Calculated properties

Task: estimate the r2SCAN meta-GGA result for the (111) facet of triclinic ruthenium tetraphosphide (outermost layer P, subsurface P and Ru, from the bulk band edges).
Answer: valence band maximum below the vacuum level 5.4 eV

Task: estimate the HSE06 hybrid DFT result for the (11-20) surface of VFe4AlSi2 (R-3m) (ending in VFe4AlSi2 over VFe4AlSi2, from the bulk band edges).
Answer: valence band maximum below the vacuum level 4.8 eV

Q: What does HSE06 hybrid DFT give for the (10-1) facet of titanite-type CaGe2O5 (C2/c) (outermost layer a half layer of GeO2, subsurface O, from the bulk band edges)?
A: The valence band maximum below the vacuum level is 8.0 eV.

Task: estimate the r2SCAN meta-GGA result for the (010) facet of Cu5Na2Si4O14 (P-1) (outermost layer Cu, subsurface CuO, from the bulk band edges).
Answer: valence band maximum below the vacuum level 6.2 eV

Task: estimate the HSE06 hybrid DFT result for the (11-1) surface of InF2 (C2/c) (ending in F over half a plane of In and F, from the bulk band edges).
Answer: valence band maximum below the vacuum level 5.8 eV

Q: What does r2SCAN+rVV10 give for the (100) facet of C14H14Cl2N4Pb (P2/c) (outermost layer a half layer of Cl, subsurface a half layer of Pb, H, a half layer of Cl and C, from the bulk band edges)?
A: The valence band maximum below the vacuum level is 6.3 eV.

Task: estimate the r2SCAN+U result for the (110) surface of Sr2MnGaO5 (Ima2) (ending in half a plane of Mn over SrO, from the bulk band edges).
Answer: valence band maximum below the vacuum level 4.5 eV

Q: What does HSE06 hybrid DFT give for the (110) facet of SnSr4Se5 (I4) (outermost layer a half layer of SnSe, subsurface SrSe, from the bulk band edges)?
A: The valence band maximum below the vacuum level is 4.9 eV.

Task: estimate the r2SCAN+rVV10 result for the (20-1) facet of Si2TeSe3 (Cm) (outermost layer Se, subsurface Se and 2 Si, from the bulk band edges).
Answer: valence band maximum below the vacuum level 5.8 eV

Task: estimate the r2SCAN meta-GGA result for the (010) facet of UFeSe3 (Cmcm) (outermost layer a half layer of Fe, subsurface Se, from the bulk band edges).
Answer: valence band maximum below the vacuum level 5.7 eV

Task: estimate the HSE06 hybrid DFT result for the (001) facet of Y7LaO12 (C2/c) (outermost layer O, subsurface YO, O and LaY, from the bulk band edges).
Answer: valence band maximum below the vacuum level 5.6 eV

Q: What does r2SCAN+U give for the (001) facet of CrAlMnO4 spinel (Imma) (outermost layer a half layer of Mn, subsurface 2 O and 2 Cr, from the bulk band edges)?
A: The valence band maximum below the vacuum level is 4.6 eV.

Q: What does r2SCAN+rVV10 give for the (110) facet of BeZnTe2 (Pmn21) (outermost layer BeZnTe2, subsurface BeZnTe2, from the bulk band edges)?
A: The valence band maximum below the vacuum level is 5.2 eV.

Q: What does HSE06 hybrid DFT give for the (01-12) facet of Ru3Zr2Sb2 (R3m) (outermost layer 2 Sb, subsurface 2 Ru, from the bulk band edges)?
A: The valence band maximum below the vacuum level is 4.8 eV.

Task: estimate the HSE06 hybrid DFT result for the (110) surface of Sr3PdIrO6 (C2/c) (ending in SrO over O, from the bulk band edges).
Answer: valence band maximum below the vacuum level 4.3 eV

Task: estimate the HSE06 hybrid DFT result for the (001) facet of nickelblödite (Na2Ni(SO4)2·4H2O) (outermost layer O, subsurface H, from the bulk band edges).
Answer: valence band maximum below the vacuum level 8.0 eV

Q: What does HSE06 hybrid DFT give for the (100) facet of MgNaAs (P4/nmm) (outermost layer MgNaAs, subsurface MgNaAs, from the bulk band edges)?
A: The valence band maximum below the vacuum level is 4.7 eV.

Task: estimate the HSE06 hybrid DFT result for the (10-14) facet of ScInB2O6 (R-3) (outermost layer 2 O, subsurface ScInB2O2, from the bulk band edges).
Answer: valence band maximum below the vacuum level 8.4 eV

Q: What does r2SCAN meta-GGA give for the (102) facet of silver sulfide (Cmcm) (outermost layer Ag2S, subsurface Ag2S, from the bulk band edges)?
A: The valence band maximum below the vacuum level is 5.7 eV.

Task: estimate the HSE06 hybrid DFT result for the (01-11) facet of hexagonal gadolinium oxide (P-3m1) (outermost layer O, subsurface Gd, from the bulk band edges).
Answer: valence band maximum below the vacuum level 6.2 eV

Task: estimate the r2SCAN meta-GGA result for the (110) facet of tetragonal perovskite SnTiO3 (P4mm) (outermost layer a half layer of O, subsurface TiSnO, from the bulk band edges).
Answer: valence band maximum below the vacuum level 5.6 eV

Task: estimate the HSE06 hybrid DFT result for the (110) surface of Cu2HgGeTeS3 (Cm) (ending in half a plane of Hg over Te, from the bulk band edges).
Answer: valence band maximum below the vacuum level 4.8 eV

Q: What does r2SCAN meta-GGA give for the (100) facet of zinc silicate (I-42m) (outermost layer 2 O, subsurface Zn2Si, from the bulk band edges)?
A: The valence band maximum below the vacuum level is 8.7 eV.

Q: What does r2SCAN meta-GGA give for the (101) facet of NbBO4 (I41/amd) (outermost layer BO, subsurface O, from the bulk band edges)?
A: The valence band maximum below the vacuum level is 7.3 eV.